r²SCAN gives H₄MnAs₃NS₆ (space group R3) (+2.25% (0001) biaxial strain) a highest spin magnetic moment among all atomic sites of 4.460 Bohr magnetons, an energy relative to the unstrained structure of 3.678 meV/atom and a mean in-plane normal stress in the tension-positive convention of 1.354 GPa.
PBEsol gives MnCdSe₂ (space group Cm) (+0.8% (001) biaxial strain) a highest spin magnetic moment among all atomic sites of 4.154 Bohr magnetons, an energy relative to the unstrained structure of 0.772 meV/atom and a mean in-plane normal stress in the tension-positive convention of 0.626 GPa.
HSE06 predicts that TiCsSe₂ (space group C2/c) has a highest spin magnetic moment among all atomic sites of 0.903 Bohr magnetons.
rSCAN predicts that TaNbVO₆ (space group P4₂nm) (FM ordering) has a highest spin magnetic moment among all atomic sites of 2.327 Bohr magnetons.
PBEsol predicts that Bi₂GdO₄Cl (space group P4/mmm) has a highest spin magnetic moment among all atomic sites of 6.819 Bohr magnetons.
HISS gives V2Sn2S7Se (space group P3m1) (at 1 GPa) a highest spin magnetic moment among all atomic sites of 1.808 Bohr magnetons.
r²SCAN gives MnHgSSe (space group Cm) a highest spin magnetic moment among all atomic sites of 4.433 Bohr magnetons.
r²SCAN+D3(BJ) predicts that OsHBr₂Cl₄ (space group C2/m) (-2% (100) biaxial strain) has a highest spin magnetic moment among all atomic sites of 1.993 Bohr magnetons, an energy relative to the unstrained structure of 2.547 meV/atom and a mean in-plane normal stress in the tension-positive convention of -0.765 GPa.